[HSE06 hybrid DFT] Lu/Nb co-substituted HfO2 (monoclinic, P21/c) with cation fractions of 3.12% and 3.12%, respectively, no applied stress, one SQS realization with cell contents Hf30LuNbO64: average clamped static dielectric constant = 17.4, lowest eigenvalue of the clamped static dielectric tensor = 14.5, intermediate principal clamped static permittivity ε^S = 17.9, largest principal low-frequency dielectric constant, clamped (fixed strain) = 19.7
[DFT-LDA] polar orthorhombic ZrO2 containing Si on 3.12% of cation sites and uncompensated V_O on 3.12% of O sites, no applied stress, one SQS realization with cell contents Zr31SiO62 (remark: not checked against measurements): average clamped static dielectric constant = 25.3, mean optical dielectric constant = 6.27, clamped static relative permittivity along a (long axis) = 21.6, κ along b (static, fixed strain) = 26.7, κ along the polar axis c (static, fixed strain) = 27.5
[r2SCAN meta-GGA] polar orthorhombic (Pca21) HfO2 with Ti on 12.5% of the cation sites, (111) film at 0% biaxial strain, one quasi-random Hf28Ti4O64 cell (remark: not checked against measurements): average clamped static dielectric constant = 26.9, ε⊥ (static, normal to the film plane, fixed strain) = 25.9, mean optical dielectric constant = 4.97, clamped static relative permittivity along a (long axis) = 22.4, κ along b (static, fixed strain) = 29.3, κ along the polar axis c (static, fixed strain) = 29.1
[r²SCAN+rVV10] monoclinic (P21/c) HfO2 with La on 6.25% and Si on 3.12% of cation sites and compensating vacancies on 1.56% of O sites, no applied stress, one SQS realization with cell contents Hf29La2SiO63: average clamped static dielectric constant = 18.2, lowest eigenvalue of the clamped static dielectric tensor = 15.2, intermediate principal clamped static permittivity ε^S = 18.8, largest principal low-frequency dielectric constant, clamped (fixed strain) = 20.6
[r2SCAN meta-GGA] monoclinic (P21/c) ZrO2 with Al on 3.12% of the cation sites, Sc on 3.12% of the cation sites and compensating vacancies on 1.56% of the O sites, stress-free, one quasi-random Zr30AlScO63 cell: average clamped static dielectric constant = 19.9, lowest eigenvalue of the clamped static dielectric tensor = 16.9, intermediate principal clamped static permittivity ε^S = 20.9, largest principal low-frequency dielectric constant, clamped (fixed strain) = 21.9
[r²SCAN+rVV10] vacancy-compensated Ca-doped Hf0.5Zr0.5O2 (monoclinic, P21/c) with 6.25% Ca on cation sites and 3.12% vacancies on O sites, lattice-matched to the polar phase's (001) plane under +2% biaxial strain, own minimum-energy orientation, cation disorder from a single Hf15Zr15Ca2O62 SQS (remark: not checked against measurements): average clamped static dielectric constant = 17.9, static relative permittivity perpendicular to the film, strain fixed, long and twofold axes in-plane = 20.0, mean optical dielectric constant = 4.58, lowest eigenvalue of the clamped static dielectric tensor = 15.3, intermediate principal clamped static permittivity ε^S = 18.4, largest principal low-frequency dielectric constant, clamped (fixed strain) = 20.1
[DFT-LDA] perovskite SrHfO3 with 2 substitutional La_Sr and 1 V_Sr in 8 formula units, most favorable arrangement found, cell and ions relaxed, space group Pm, pseudo-cubic axes with a ≤ b ≤ c, monodomain fixed-strain response at 0 K (remark: the same calculation in r2SCAN+rVV10 missed its lab check): directionally averaged static relative permittivity εr = 27.4, static εr (E ∥ a) = 30.3, b-axis static dielectric constant = 28.1, c-axis static dielectric constant = 23.8
[HSE06 hybrid DFT] ZrO2, tetragonal, S.G. P42/nmc, 3.12% of cation sites occupied by Si, no applied stress, one SQS realization with cell contents Zr31SiO64 (remark: the same calculation in r2SCAN+rVV10 missed its lab check): average clamped static dielectric constant = 45.3, lowest eigenvalue of the clamped static dielectric tensor = 19.9, intermediate principal clamped static permittivity ε^S = 58.0, largest principal low-frequency dielectric constant, clamped (fixed strain) = 58.0
[r2SCAN meta-GGA] vacancy-compensated Zn-doped Hf0.5Zr0.5O2 (monoclinic, P21/c) with 3.12% Zn on cation sites and 1.56% vacancies on O sites, lattice-matched to the polar phase's (001) plane under 0% biaxial strain, own minimum-energy orientation, cation disorder from a single Zr16Hf15ZnO63 SQS (remark: not checked against measurements): average clamped static dielectric constant = 18.8, strain-clamped static relative permittivity normal to the film, longest cell axis out of plane and unique twofold axis in plane = 16.0, mean optical dielectric constant = 4.69, lowest eigenvalue of the clamped static dielectric tensor = 15.7, intermediate principal clamped static permittivity ε^S = 20.3, largest principal low-frequency dielectric constant, clamped (fixed strain) = 20.5
[r²SCAN+rVV10 with PBEsol's Born charges and ε∞] rutile TiO2, (100) film at 0% biaxial strain, space group P42/mnm, the ideal rutile cell's axes, single domain at 0 K and fixed strain (remark: this method missed its lab check; undoped rutile TiO2 comes out much too soft): directionally averaged static relative permittivity εr = 325, static εr perpendicular to the film surface = 267, static εr (E ∥ a) = 267, b-axis static dielectric constant = 268, c-axis static dielectric constant = 440
[DFT-LDA] m-HfO2 (P21/c), in-plane lattice fixed to the polar phase's (001) plane at -2% biaxial strain, most stable orientation of this phase (remark: not checked against measurements): average clamped static dielectric constant = 16.7, strain-clamped static relative permittivity normal to the film, longest cell axis out of plane and unique twofold axis in plane = 14.2, mean optical dielectric constant = 5.03, lowest eigenvalue of the clamped static dielectric tensor = 13.9, intermediate principal clamped static permittivity ε^S = 17.5, largest principal low-frequency dielectric constant, clamped (fixed strain) = 18.7
[DFT-LDA] polar Pca2₁ phase of ZrO2 with 3.12 cat.% Mn and compensating vacancies on 1.56% of O sites, no applied stress, one SQS realization with cell contents Zr31MnO63: average clamped static dielectric constant = 24.7, clamped static relative permittivity along a (long axis) = 21.1, κ along b (static, fixed strain) = 26.2, κ along the polar axis c (static, fixed strain) = 26.6
[DFT (PBEsol)] tetragonal (P42/nmc) Hf0.5Zr0.5O2 with Ge on 6.25% of the cation sites, clamped to the polar phase's (001) plane at -3% biaxial strain, in its own lowest orientation, one quasi-random Hf15Zr15Ge2O64 cell (remark: the same calculation in r2SCAN+rVV10 missed its lab check; the tetragonal cell is distorted, and is tetragonal only on average): average clamped static dielectric constant = 27.7, total (electronic + ionic) out-of-plane dielectric constant at fixed strain, with the fourfold axis normal to the film = 19.3, lowest eigenvalue of the clamped static dielectric tensor = 19.2, intermediate principal clamped static permittivity ε^S = 30.9, largest principal low-frequency dielectric constant, clamped (fixed strain) = 33.0
[r²SCAN+rVV10 with PBEsol's Born charges and ε∞] anatase TiO2 supercell of 16 formula units with 1 Ti replaced by Sc and 1 H added interstitially, lowest arrangement found, stress-free, space group Pm, the ideal anatase cell's axes a ≤ b, single domain at 0 K and fixed strain (remark: this method missed its lab check): directionally averaged static relative permittivity εr = 46.9, static εr (E ∥ a) = 61.9, b-axis static dielectric constant = 53.4, c-axis static dielectric constant = 25.6
[r2SCAN meta-GGA] polar orthorhombic ZrO2 with C substituting for 6.25% of the cations, no applied stress, one SQS realization with cell contents Zr30C2O64: average clamped static dielectric constant = 24.4, clamped static relative permittivity along a (long axis) = 21.1, κ along b (static, fixed strain) = 24.8, κ along the polar axis c (static, fixed strain) = 27.4
[DFT (PBEsol)] rutile cell of 8 TiO2 formula units in which hafnium replaces 1 of the titanium atoms, (001) film biaxially strained by 0%, C2/m structure, indexed on the parent rutile cell with a ≤ b, single domain, clamped at constant strain, 0 K (remark: the same calculation in r2SCAN+rVV10 missed its lab check; undoped rutile TiO2 comes out much too soft): directionally averaged static relative permittivity εr = 244, static εr perpendicular to the film surface = 320, static εr (E ∥ a) = 206, b-axis static dielectric constant = 206, c-axis static dielectric constant = 320